{"compound": "a-In-Zn-O (cation ratio In:Zn = 2:1)", "system": "In atom (bonded to 5 O; 3.33 Å from the defect) at interstitial H (charge -1; as H on metal; nearest metals Zn at 1.7 Å, In at 2.0 Å, Zn at 2.5 Å, In at 3.1 Å and In at 3.3 Å)", "method": "LAK on r2SCAN geometries", "remark": "such values missed their lab check, which had only other elements; a learned potential made the glass; usually not the lowest form at this charge; includes a lasting rearrangement of the glass; the sign means little, as η is near 1", "nuclear quadrupole interaction constant C_Q(¹¹⁵In) [MHz]": -164}
{"compound": "H2O2* + O* → OOH* + OH* on Mo(110) predosed to 10.7 O per nm²", "system": "A = 1.12 nm²", "method": "RPBE//rev-vdW-DF2", "remark": "a bond is so stretched that an adsorbate may be little more than its pieces; a pose with a barely broken bond is lower; includes a transfer of charge that depends on the cell, and is probably overstated; an adsorbed state may be short-lived; the layer has a lower arrangement that the search missed; the layer rearranges into a higher form than its reference, and a lower one may exist; only an estimate, as no saddle converged", "transition-state energy relative to the separately adsorbed products [eV]": 1.33}
{"compound": "α-cristobalite SiO2(101) surface with 4.9 single silanol groups per nm²", "system": "band of the bend of OH bonded to Hf and Zr (mixed with the Zr-O stretch of OH bonded to Hf and Zr; torsion of OH bonded to Si; the 2nd highest in wavenumber of 3 such; one mode per cell) at the reacting site after the step Zr-O-H* + HfCl4 → Zr-O-HfCl3* + HCl (earlier: ZrCl4 binds at O-H and loses Cl as HCl, then H2O replaces the grafted group's Cl with OH, releasing HCl (three times)), simulation cell of 1.6 nm²", "method": "r2SCAN+rVV10", "remark": "such values missed their lab check in r2SCAN+rVV10; the product may have lower forms; less sure, as it couples to atoms that were held", "wave number (harmonic) [cm⁻¹]": 524}
{"compound": "(001)-oriented polar orthorhombic Hf0.5Zr0.5O2 (space group Pca2_1) between short-circuited niobium-terminated NbN(111) electrodes", "system": "8 cation planes thick, ordered alloy, rock-salt NbN strained to fit the film, abrupt single-domain model, polarization counted from cubic fluorite, polarized from bottom to top, with one O moved from the film's outermost layer into the electrode at the bottom interface, one per 79 Å², neutral cell", "method": "r2SCAN+rVV10", "remark": "this method missed its lab check; an electrode reconstructed; the defect may be spread over several sites", "energy to transfer that O atom into the electrode [eV]": 0.60}
{"compound": "CO2* → CO* + O* elementary reaction on Si-terminated Mo3Si ((110) facet) with an O precoverage of 17.0 per nm²", "system": "A = 1.35 nm²", "method": "rev-vdW-DF2", "remark": "the layer has a lower arrangement that the search missed; the surface itself rearranges; counts from the reactant's rearranged layer; the top may be too high, as its layer is in a higher form than the reactant's; the search may have missed a lower arrangement of the layer; may include a further rebuilding of the surface", "d_TS(C-O), breaking bond [angstrom]": 1.78, "transition-state imaginary-mode wavenumber with immobile slab atoms, sign dropped [cm⁻¹]": 279, "net QTAIM charge on the adsorbate in the transition state [e]": -1.11, "zero-point vibrational energy correction to the forward reaction barrier [eV]": -0.10}
{"compound": "HfCl4 + HBr → HfBrCl3 + HCl (gas-phase protonolysis)", "method": "PBE0-D3(BJ)//ωB97X-D3(BJ)", "remark": "the same calculation in ωB97M-V missed its lab check on transition metals' reaction enthalpies", "ΔH of reaction at 298 K [kJ mol⁻¹]": 0.5}
{"compound": "polar orthorhombic (Pca21) Hf0.75Zr0.25O2 with Ga on 12.5% of the cation sites and compensating vacancies on 3.12% of the O sites", "system": "fully relaxed at zero stress, one Hf21Zr7Ga4O62 special quasirandom structure, uniform switching path that exchanges the polar and spacer layers", "method": "DFT (r2SCAN)", "remark": "the same calculation in r2SCAN+rVV10 missed its lab check; real films switch at far lower fields", "E_c (intrinsic, max. path slope, forward) [MV/cm]": 16.7, "intrinsic E_c from the steepest slope of the path (backward) [MV/cm]": 5.3}
{"compound": "SiO2/Si0.75Ge0.25(110) strained to Si", "system": "Si dangling bond (backed by three Si, a centre of the Pb family) near the interface, 0.7 Å into the Si0.75Ge0.25 from interface 2, total charge 0, reaction: Si-H + HF → Si-F + H2", "method": "DFT (r2SCAN)", "remark": "one path at one site in one model; an end point may not be fully relaxed; not checked against measurements", "barrier for the forward reaction [eV]": 1.31}
{"compound": "clean Ru(0001)", "system": "band of the antisymmetric stretch of H bonded to Ru and Si (mixed with the symmetric stretch of H bonded to Ru and Si; bend of SiH bonded to three Ru; one mode per cell) at the reacting site before the step Cl* + SiH3* → SiH3Cl (earlier: SiH3Cl dissociates at its bond to Cl), simulation cell of 1.0 nm²", "method": "DFT (PBEsol)", "remark": "such values missed their lab check in r2SCAN+rVV10", "wave number (harmonic) [cm⁻¹]": 773}
{"compound": "α-beryllium oxide", "system": "F incorporated on the O sublattice next to F incorporated on the O sublattice, charge 0, atom: Be with 1 F at 1.53 Å, 2 O at 1.63 to 1.68 Å and 1 Be at 2.16 Å, 1.4 Å from the defect", "method": "r2SCAN ΔSCF", "remark": "such values missed their lab check, which had only other elements; functionals differ on Be's initial-state shifts", "initial-state term of ΔE_B(Be 1s) (defective minus perfect crystal) [eV]": -0.19, "final-state relaxation contribution to the Be 1s BE shift from the perfect-lattice value [eV]": -0.77}
{"compound": "O vacancy near the interface of nitrided SiO2 on 4H-SiC(11-20)", "system": "3.4 Å deep in the a-SiO2 layer measured from interface 1, bonded to 2 Si", "method": "hybrid DFT (HSE06)", "remark": "one site in one model; one charge is only metastable; this method missed its lab check", "+2/0 trap level above the valence band edge of 4H-SiC [eV]": -0.36, "ε(+2/0) relative to the conduction band minimum of 4H-SiC, measured downward [eV]": 3.49, "+2/0 CTL referenced to the VBM of amorphous SiO2 [eV]": 2.19, "(+2/0) charge transition level below the CBM of amorphous SiO2 [eV]": 5.28, "+1/0 trap level above the valence band edge of 4H-SiC [eV]": -0.91, "ε(+1/0) relative to the conduction band minimum of 4H-SiC, measured downward [eV]": 4.04}
{"compound": "Be-doped GaSb (F-43m, 2.7×10²⁰ cm⁻³, 1.56% of Ga sites substituted)", "system": "periodically arranged neutral impurities, cell dimensions from r2SCAN+rVV10 for the undoped crystal, no spin-orbit interaction", "method": "TASK on r2SCAN geometries", "remark": "the same calculation in HSE06 missed its lab check", "blue shift of the absorption edge [eV]": 0.323, "optical effective mass of the valence-band holes [m_e]": 0.295, "Drude plasma frequency [eV]": 1.13}